Compound; Symmetry; Theory; Remark; Formation energy [eV/atom]
AlGa2O6Sc; R3; GGA-PBE; doubtful: it includes the strain energy of another functional's geometry; -2.47
RuPtNiSi6; P3m1; r²SCAN+rVV10; -; -0.37